Simulation summary

Hf₃TeSe₂ (space group P6̄2m) by r2SCAN+rVV10 -> volume 20.5 Å3/atom
LaTa7O19 (space group P-6c2) by DFT (r2SCAN) -> volume 12.5 Å3/atom
spinel MnIn₂O₄(100) surface by r2SCAN+U -> surface formation energy 1.21 J m⁻²
CaCo₂O₄ (space group Pmmn), temperature: 300 by Boltzmann equation in PET-MAD, on a structure that the potential relaxed and DFT didn't -> Tr(κ_L)/3 at 300 K (BTE, ML interatomic potential) 25.14 W/m·K, lattice thermal conductivity along the most conductive direction at 300 K from the Boltzmann transport equation with a machine-learned potential 34.02 W/m·K, MLIP-BTE phonon thermal conductivity at 300 K, minimised over all directions 12.72 W/m·K, ratio of κ_L along the most conductive direction to that along the least conductive at 300 K (Boltzmann transport, ML interatomic potential) 2.67, direction-averaged LTC in the isotopically pure limit at 300 K (MLP-based phonon BTE) 25.46 W/m·K, average phonon linewidth-to-frequency ratio at 300 K from the Boltzmann transport equation with a machine-learned interatomic potential 0.56 %
NbN (space group P6̄2m), spin-orbit: if heavy by phonons alone in r2SCAN, at 300 K -> ρ_ph(300 K) 14.11 micro-ohm cm, electronic mean free path ℓ at T = 300 K from r²SCAN, with any spin–orbit coupling correction included 27.9 nm; vs measured: NbN (fcc, Fm-3m): resistivity 78 μΩ cm
K₃AgAl₄O₈(102) surface (space group P2₁/c) by r2SCAN+rVV10 -> surface formation energy 1.33 J m⁻²
BaSn₄ (space group Cmcm) by DFT (r2SCAN) -> net magnetization 0.00 μ_B/atom
PbAs₂Te₄ (space group C2/m) by hybrid DFT (HSE06) -> theoretical bandgap 1.01 eV
Cu3Se2S2 (space group I213) by DFT (r2SCAN) -> calculated density 4.63 g/cc, signed distance to the hull of all other phases (positive above) 202 meV atom⁻¹, energy of cohesion 3.26 eV per atom, density of states at the Fermi level 0.65 per eV per atom
Zr₄InC₃ (space group P6₃/mmc), spin-orbit: if heavy by phonons alone in r2SCAN, at 300 K -> phonon-limited electrical resistivity at 300 K (r2SCAN, including any spin-orbit correction) 23.19 micro-ohm cm, electronic mean free path ℓ at T = 300 K from r²SCAN, with any spin–orbit coupling correction included 12.2 nm
Cd₂ZnO₃(010) surface (space group Imm2) by DFT (r2SCAN) -> surface formation energy 1.00 J m⁻²
AlCr(BO3)2 (space group R-3), temperature: 300, grain: 20, mass of: B, mass: 27.0 by Boltzmann equation in r2SCAN, with B's mass set to 27 (remark: without scattering by spins) -> phonon thermal conductivity along the b axis at T = 300 K from r²SCAN Boltzmann transport calculations with the mass of one atomic species modified 41.93 W/m·K, lattice thermal conductivity along the c axis at 300 K (BTE, r2SCAN, one element's mass modified) 34.19 W/m·K, average lattice thermal conductivity at 300 K for a grain size of 20 nm (BTE, r2SCAN, atomic mass of one element modified) 12.21 W/m·K